Within PBEsol, Hg3SnSe4 (Pmn21, #31) is found to have an E_form of -0.16 eV/atom.
Zn7BeTe8 (Amm2, #38) was studied in r2SCAN, where its E_form equals -0.55 eV/atom.
An Au_{Pt} center in PdPt2LaSi2 (C2/m, #12) (substituted fraction x = 1/8) was studied in HISS, where its density of states N(E) averaged over approximately E_F ± 0.4 eV equals 0.338 states/eV per atom.
Within PBEsol, the (110) facet of W3Ta4Ti4 (C2/m, #12) (film 13.4 angstroms in thickness) is found to have a density of states N(E) averaged over approximately E_F ± 0.2 eV of 1.244 states/eV per atom.
The (11-20) facet of In4Ni2Mg (R-3m, #166) (film 10.7 angstroms in thickness) was studied in r2SCAN, where its density of states N(E) averaged over approximately E_F ± 0.2 eV equals 0.487 states/eV per atom.
A Hf_{Ge}^0 center (6-fold site) in HfGe3Si2N8 (C2/m, #12) (28-atom host supercell) was studied in LDA, where its calculated widest band gap in the vicinity of the Fermi level equals 0.553 eV and its calculated E_gap (HOMO-LUMO) equals 0.553 eV.
A 2D sheet of InSbTe3 (P2/m, #10) (2 monolayers) was studied in r2SCAN+D3(BJ), where its energy of cleavage equals 0.33 J m-2.
Within r2SCAN+rVV10, a neutral Co-on-Pt antisite (site 2 of 5) in MoCoPt14 (P4/mmm) (32-atom cell) is found to have a density of states N(E) averaged over approximately E_F ± 0.4 eV of 1.014 states/eV per atom, a DOS spin polarization near E_F of -4.68 %, a total magnetic moment per cell of 10.5 μB and a largest atomic spin magnetic moment of 2.350 μB.